Simulation summary

Co transport along the (11-23)/[1-100] symmetric tilt grain boundary in hexagonal close-packed Ru by PBEsol (remark: the same calculation in r2SCAN missed its lab check) => E(substitutional Co) − E(most stable Co state there) 0.00 eV, excess energy of the Co_Ru–V_Ru defect complex over the most favorable Co state there 1.75 eV, relative energy of the Co interstitial or interstitialcy, referenced to the most stable Co state there 1.07 eV
aqueous In-P scission with HCl as the etching species (In(OH)2(H2O)-PH2 cluster for InP), pathway with the new ligand coordinating to the metal first, 3 additional explicit waters, preformed etchant complex at 1 mol/L by PBE0-D3(BJ)/SMD//B3LYP-D4 (remark: this method missed its lab check; includes the metal's uptake of water; the metal may hold too few waters) => Gibbs free energy change from the isolated reactants to the first transition state, where the indium–chlorine bond forms and the indium–oxygen bond breaks, at 25 °C -27.6 kJ/mol
Ge–O bond cleavage in the germanium silicate cluster model GeF3–OSi(OH)3 by HF with H3O⁺ in aqueous solution, 3 additional explicit water molecules, 1 M preassociated etchant, alternative associative pathway, not the lowest path found by ωB97M-V/C-PCM//B3LYP-D4 (remark: this method missed its lab check; rough, as a constrained structure stands in for a saddle) => free energy of activation ΔG_act (25 °C, max. rise from reactants or any prior minimum) 38.8 kJ/mol
near-interface As vacancy at Al2O3 on As-terminated In0.5Ga0.5As(001), 3.8 Å into the In0.5Ga0.5As from interface 1, the upper As-terminated (001) face of In0.5Ga0.5As against Al2O3, at a site bonded to 2 Ga + 2 In, Fermi level at the VBM of In0.5Ga0.5As, against grey As by r2SCAN (remark: one site in one model; the defect moves or rebonds away from this site; includes a wider rearrangement of the stack; not converged with the cell's size; not checked against measurements) => E_form(q = -3) 3.52 eV
bixbyite In2O3 (Ia-3), La(In) defect, substitutional on Wyckoff letter d (multiplicity 24), surrounded by 6 oxygen atoms averaging 2.19 Å away by r2SCAN (remark: this charge state isn't settled) => nearest-neighbor La-O distance (charge state +2) 2.32 angstrom, La dopant offset from the lattice site at q = +2 0.20 angstrom
substrate-free HfO2 film 6 cation layers thick, cut parallel to the (101) plane of the tetragonal P42/nmc crystal, indexed on a 3.6 × 3.6 × 5.2 Å cell, with 2 H2O taken up on each face, doped with 1 Si for Hf per 45 Å² cell, dopants in the middle layers by one-shot HSE06 on r2SCAN+rVV10 orbitals and geometries (remark: not checked against measurements; sensitive to the arrangement of H; the k-mesh can miss a band edge) => ionization potential, face with the higher vacuum level before doping 7.64 eV, ionisation potential at the surface with the lower vacuum level before doping 7.72 eV, EA, face with the higher undoped vacuum level 1.73 eV, EA of the face with the lower vacuum level before doping 1.81 eV, calculated E_gap (counting any surface states) 5.92 eV
GaN, S(N)–Cd(Ga) pair, charge +1, spin 1/2, about C1 symmetry, nucleus: N with 3 Ga at 1.90 to 1.92 Å and 1 Cd at 2.10 Å, 3.63 Å from the atom with the most spin by r2SCAN on HSE06 geometries => e²Qq/h (¹⁴N) -0.94 MHz, spin density integrated over the atom's Voronoi cell 0.078 electrons
O vacancy with added F near the amorphous Al2O3/amorphous SiO2 interface, 0.5 Å deep in a-Al2O3, measured from interface 2 by r2SCAN (remark: one site in one model; includes a wider rearrangement of the stack; a lower structure may be missing; not checked against measurements) => F dissociation energy to interstitial F 5.1 Å into a-Al2O3, EF at the VBM of a-Al2O3 1.79 eV, Eb (positive if bound) vs. interstitial F 5.1 Å into amorphous Al2O3, EF at mid-gap of amorphous Al2O3 1.79 eV
thermal ALD of ZrAl3 on Al-terminated D023-ZrAl3(110) from Zr(CH3O)(MeCp)2(CH3), then Al(C2H5)3, doses: 10 Pa for 2 s then 100 Pa for 10 s, with 5 s purges by a mean-field microkinetic model on RPBE//rev-vdW-DF2 (worse than guessing on published processes) (remark: this model missed its lab check; the model has no sink for the precursor's carbon, so any that stays limits growth; the cycles deposit an excess of the co-reactant's metal; the co-reactant alone keeps depositing its own metal) => net Al deposition per ALD cycle at 300 °C 3.5 atoms/nm², net Zr deposition per ALD cycle at 300 °C 0.00 atoms/nm², net Al deposition per ALD cycle at 400 °C 8.3 atoms/nm², net Zr deposition per ALD cycle at 400 °C 0.00 atoms/nm²
monoclinic ZrO2 (P21/c), N(O)–Ge(Zr) pair, net charge +3, at the O lattice position having 3 Zr atoms 2.05 to 2.16 Å away by r2SCAN (remark: such values missed their lab check) => initial-state ΔEB(O 1s) w.r.t. perfect crystal (one atom at r = 3.1 Å from defect center, higher-valued of 2 site types at this r) 0.65 eV, O 1s binding energy shift from the defect-free crystal in the initial-state approximation, for one atom 3.4 Å from the defect centre (lower value of 2 site types at this distance) 0.47 eV, initial-state ΔEB(O 1s) w.r.t. perfect crystal (one atom at r = 3.4 Å from defect center, higher-valued of 2 site types at this r) 0.58 eV, initial-state chemical shift of the oxygen 1s binding energy for one atom 3.5 Å from the centre of the defect, referenced to the perfect lattice 0.91 eV, initial-state chemical shift of the oxygen 1s binding energy for one atom 4.2 Å from the centre of the defect, referenced to the perfect lattice 0.50 eV, initial-state chemical shift of the oxygen 1s binding energy for one atom 5.4 Å from the centre of the defect, referenced to the perfect lattice 0.76 eV
beta-Si3N4, Ir(i) defect, charge +3, atom: Si with 4 N at 1.69 to 1.80 Å, 2.8 Å from the defect by r2SCAN ΔSCF (remark: such values missed their lab check; the frozen core may make Si's shifts 10 to 20% too large) => binding-energy shift of the Si 2p photoemission peak from its position in the defect-free material 1.80 eV, initial-state Si 2p binding-energy shift with respect to the pristine crystal 1.91 eV, screening contribution to the Si 2p binding-energy shift with respect to the pristine crystal -0.11 eV
Cl-for-O substitution in amorphous Ga-Zn oxide with 5 Ga to every 1 Zn by DD-PBE0 (remark: a learned potential made the glass; not checked against measurements; the sites that gave a value needn't be typical) => standard deviation over sites of the reaction energy for filling the O vacancy from ½Cl2 (charge +2 when empty, +1 when filled, Fermi level at the CBM) 0.76 eV
aqueous conversion of [Cu(C9H6NO)(H2O)4]⁺ (octahedral, doublet, ligand bound by 1 phenolic O and 1 ring N) to [Cu(C9H6NO)(H2O)2]⁺ (square planar, doublet, ligand bound by 1 phenolic O and 1 ring N), balanced by liquid water; ligand, in any protonation state: 8-hydroxyquinolinate by r2SCAN-D4/SMD//B3LYP-D4 with no outer waters (remark: not checked against measurements) => standard Gibbs energy change at 25 °C 6.3 kJ/mol
thermal ALD of Ni on Ni(111) from NiCl2, then HI, then H2, doses: 10 Pa for 2 s then 100 Pa for 10 s then 100 Pa for 10 s, with 5 s purges by a mean-field microkinetic model on RPBE//rev-vdW-DF2 (worse than guessing on published processes) (remark: this model missed its lab check; growth may be false or begin too cold, as the functionals may put it too far downhill) => T_min of the ALD window (scan range 50–400 °C) 50 °C
Hf (P63/mmc), vacancy-mediated In diffusion, substitutional on the Hf site, paired with V_Hf by optB86b-vdW on r2SCAN geometries (remark: not checked against measurements) => migration barrier within the (001) plane 0.92 eV, upper bound on the 3D migration barrier 1.01 eV, highest transition-state energy among the impurity hops, referenced to the ground-state impurity–vacancy complex 0.92 eV, solute–vacancy binding enthalpy at 0 K (positive when the pair is bound) 0.09 eV
interstitial Nb inside the layer in free-standing monolayer 2H-MoS2 by r2SCAN+rVV10 (remark: the same atoms are lower as another defect; not checked against measurements) => binding energy of the free neutral atom to the sheet (positive if bound) 2.61 eV
AlI3/Al3Sc(111) (Al/Sc termination, acac precoverage 2.5 × 10¹⁴ cm⁻²), 2.03 nm² cell, acac: acetylacetonate by r2SCAN+rVV10//rev-vdW-DF2 (remark: the same calculation in rev-vdW-DF2 missed its lab check on clean surfaces; the layer rearranges into a higher form than its reference, and a lower one may exist; an adsorbed state may be short-lived; the clean surface's cell may differ in width) => change in adsorption energy relative to the clean surface (positive = weaker binding) 0.87 eV
the reaction WO(C2H5)Cl3* + H* → WOCl3* + C2H6* on W(110) by r2SCAN+rVV10//rev-vdW-DF2 (remark: the same calculation in rev-vdW-DF2 missed its lab check; a lower path, on which other bonds change too, may exist; the barrier may be far too high, as the path may not begin at the reactant's lowest pose) => activation energy Ea (reference: reactants adsorbed separately) 1.43 eV
a-In–Ga–Zn–O with cation ratio In:Ga:Zn = 1:4:1, Zn atom (bonded to 5 O; 3.87 Å from the defect) at an O vacancy holding one H (charge -1; as H on metal; the missing O was bonded to 1 In and 2 Ga; nearest metals In at 1.7 Å, Ga at 1.9 Å, Ga at 1.9 Å, Ga at 3.2 Å and Ga at 3.6 Å) by HSE06 on r2SCAN geometries (remark: such values missed their lab check; a learned potential made the glass; metals trap two of the electrons, and in HSE06 such forms are almost never as stable as charge +1) => zinc-67 quadrupolar coupling C_Q 18.4 MHz
the gas-phase insertion Ti(N(CH3)2)2Cl2 + SiCl2 → Ti(N(CH3)2)2(SiCl3)Cl by ωB97M-V//ωB97X-D3(BJ) (remark: this method missed its lab check on transition metals' reaction enthalpies) => enthalpy of reaction at 298 K -84.5 kJ/mol, reaction Gibbs energy ΔrG at 100 °C and 1 bar -14.3 kJ/mol, reaction Gibbs energy ΔrG at 200 °C and 1 bar 5.5 kJ/mol, reaction Gibbs energy ΔrG at 300 °C and 1 bar 25.3 kJ/mol, reaction Gibbs energy ΔrG at 400 °C and 1 bar 45.1 kJ/mol
amorphous InGaZnO4 with 6.9 OH per nm², band of the Si-H stretch of SiH3 bonded to O (the 2nd highest in wavenumber of 3 such; one mode per cell) at the reacting site before the step O-SiH3* + H2O → O-SiH2(OH)* + H2 (earlier: SiH3(NiPr2) binds at O-H and loses NiPr2 as HNiPr2), 1.2 nm² cell by PBEsol (remark: one small patch, and a learned potential made the glass) => average bond length for the stretching mode 1.504 angstrom
amorphous In-Zn-O with In:Zn = 5:1, O atom (of a hydroxyl; neighbours In at 2.24 Å (which has 6 O), In at 2.30 Å (6 O), In at 2.32 Å (5 O); H at 0.973 Å; 0.97 Å from the defect) at interstitial H (charge -1; as a hydroxyl; nearest metals In at 2.6 Å, In at 3.0 Å, In at 3.0 Å, In at 3.3 Å and In at 3.3 Å) by r2SCAN (remark: not checked against measurements; a learned potential made the glass; the structure isn't a minimum in HSE06; it may ionize in a larger cell; metals trap two of the electrons, and in HSE06 such forms are almost never as stable as charge +1; includes a lasting rearrangement of the glass; without the cell's charged background, about 0.2 eV higher per unit of positive charge; with the core hole its sign may differ) => initial-state O 1s core-level binding energy shift relative to the O average in the defect-free film 1.14 eV, O 1s BE shift (initial state only, same atom, defective minus pristine) 0.98 eV
second transition state in the aqueous oxidation of the Si-Ge bond of Si(OH)2F-GeH3 (a cluster model of SiGe) by peracetic acid, 3 further explicit waters, etchant at 1 mol/L, multistep oxidation; at this point: Ge-O forms, Si-Ge breaks, O-O breaks and H transfer by ωB97M-V/SMD//B3LYP-D4 => Si–Ge(leaving group) Wiberg bond index 0.67, IAO charge on the central Si atom 1.67 e, charge of the departing Ge atom in the intrinsic atomic orbital basis 0.16 e
zinc-blende GaAs (F-43m), interstitial Ta, net spin 2 μB at charge +1 and 1 μB at charge 0 by HISS (remark: such values missed their lab check) => vertical optical ionization energy, electron to the conduction band, initial charge state 0 0.39 eV, photon energy of vertical emission on hole capture at charge 0, if radiative 1.32 eV
zinc-blende Si0.5Ge0.5 (F-43m), Ag(Si) defect, an ordered alloy, charge 0, spin 1/2, about Cs symmetry, nucleus: Si with 4 Ge at 2.38 to 2.40 Å, 4.67 Å from the atom with the most spin, mean of 2 alike by PBEsol on HSE06 geometries (remark: not the lowest state that a search found; not HSE06's ground state; may be spin-contaminated; sensitive to the k-mesh) => spin density integrated over the atom's Voronoi cell 0.022 electrons
the reaction Co(CH3CH(CH2)NC(CH3)NCH(CH3)CH3)* → Co* + CH3CH(CH2)NC(CH3)NCH(CH3)CH3* on Co/Si-terminated CoSi(100) precovered with 15.4 Si per nm², 1.56 nm² cell by rev-vdW-DF2 (remark: this method missed its lab check on clean surfaces' barriers; the surface itself rearranges; the layer rearranges into a higher form than its reference, and a lower one may exist; the layer is metastable) => Ea from the adsorbed reactant 1.03 eV
SrHfO3 (perovskite, 8 f.u.) with 1 Bi-for-Sr and 1 Na-for-Sr substitutions, most stable configuration found, fully relaxed, P1 symmetry, pseudocubic a ≤ b ≤ c by PBEsol (remark: not checked against measurements; functionals give different space groups; includes local shifts around the defects) => polar displacement parallel to a averaged over hafnium sites 0.016 angstrom, polar displacement parallel to b averaged over hafnium sites 0.018 angstrom, average polar displacement of Hf along c 0.014 angstrom
near-interface Si dangling bond (back bonds: 2 N, 1 O) in Si4O5N2 on Si(001), 1.9 Å into the amorphous Si4O5N2 from interface 1, total charge 0, reaction: Si-Cl + H2O → Si-OH + HCl by r2SCAN (remark: one path at one site in one model; not checked against measurements) => initial-state energy relative to the isolated neutral passivated site and gas-phase H2O -0.34 eV, product-state energy referenced to the isolated neutral passivated defect and gaseous H2O -0.73 eV
AlN, Y(Al)–O(N) pair, charge +1, atom: N with 3 Al at 1.87 to 1.88 Å and 1 Y at 2.19 Å, 2.2 Å from the defect by PBEsol ΔSCF on r2SCAN geometries (remark: such values missed their lab check) => binding-energy shift of the N 1s photoemission peak from its position in the defect-free material 0.10 eV
gas-phase formation of Ga(CH3S)F2 and HF from GaF3 and CH3SH by protonolysis by transition-state theory with Eckart tunneling on PBE0-D3(BJ)//ωB97X-D3(BJ) (remark: the same calculation in ωB97M-V missed its lab check on rates; overstated, as the saddle lies below the reactants) => log₁₀ of the rate coefficient in cm³ molecule⁻¹ s⁻¹ at 100 °C in the high-pressure limit -9.4, log₁₀ of the rate coefficient in cm³ molecule⁻¹ s⁻¹ at 200 °C in the high-pressure limit -9.4, log₁₀ of the rate coefficient in cm³ molecule⁻¹ s⁻¹ at 300 °C in the high-pressure limit -9.5, log₁₀ of the rate coefficient in cm³ molecule⁻¹ s⁻¹ at 400 °C in the high-pressure limit -9.9
hydrogen interstitial defect in a-Sn-Zn-O, Sn/Zn = 1/1, EF at CBM, ½H2 as reference state, 155-atom structure no. 4 by DD-PBE0 (remark: a learned potential made the glass; the activation energy is too high, to judge by measurements on In-Ga-Zn oxides) => combined formation (lowest) and long-range migration energy, E_f + Eb, in the +1 charge state 0.33 eV
a bilayer of GaSe-type Ga2SSe (Se-Ga-Ga-S from the bottom) on GaSe-type Ga2SSe (S-Ga-Ga-Se from the bottom) sliding from AbbA BccB to AbbA CaaC stacking, sites lettered from the bottom, anions in capitals by optB86b-vdW (remark: not checked against measurements) => in-plane lattice parameter a constrained to the monolayer value 3.684 angstrom, change in electrostatic potential difference across the slab (vacuum above minus vacuum below) 47.1 mV, out-of-plane 2D switchable polarisation (magnitude of ΔPz/2) 0.209 pC/m, monolayer 2D elastic constant C11 79.4 N/m, monolayer 2D elastic constant C12 18.2 N/m